With r2SCAN+rVV10, we obtain for a vacancy of O at the 180° domain wall on (010) in polar orthorhombic (Pca21) ZrO2 (with the tetragonal pattern reversed and the polar layers in register, which is locally Pbca, charge 0, defect at (0.25, 0.75, 0.25) of the non-polar parent's cell, 3-fold O site, one defect per 54 Å² of wall, wall moving with oxygen crossing the cation plane) (remark: not checked against measurements) an activation energy for the domain wall to step through the defect (easier direction) of 0.561 eV, an activation energy for the domain wall to step through the defect (harder direction) of 0.623 eV, a highest overall energy barrier for domain-wall motion past the defect in the easier direction of 0.703 eV, an E_a for domain-wall motion past the defect (overall, hard direction) of 0.719 eV and a pristine-wall migration barrier for the same area of wall of 0.656 eV. Calculations on La_Al substitutional defect at the 180° DW on (21-30) in wz-AlN (IDB* inversion domain boundary, kinks every 2½ unit cells, wall step by motion of these kinks, defect charge 0, 1 defect per 82 Å² of wall) with HSE06 on r2SCAN+rVV10 geometries (remark: not checked against measurements) yield an activation energy for the domain wall to step through the defect (easier direction) of 0.727 eV, an activation energy for the domain wall to step through the defect (harder direction) of 0.795 eV, a highest overall energy barrier for domain-wall motion past the defect in the easier direction of 1.205 eV, an E_a for domain-wall motion past the defect (overall, hard direction) of 1.238 eV and a pristine-wall migration barrier for the same area of wall of 1.011 eV.